Simulation summary

We ran r²SCAN on HSE06 geometries on Cr on Al's site in alpha-Al2O3 [R-3c] (charge +2, spin 1/2, about C1 symmetry, nucleus: Cr with 6 O at 1.68 to 1.98 Å, part of the defect and with the most spin) (remark: transition-metal guests' couplings missed their lab check; the orbital term is left out, and may be large; in a test radical the isotropic part was over 25% off the all-electron value) and found that its b(⁵³Cr) (hyperfine convention A∥ = a_iso + 2b) is 23.7 MHz.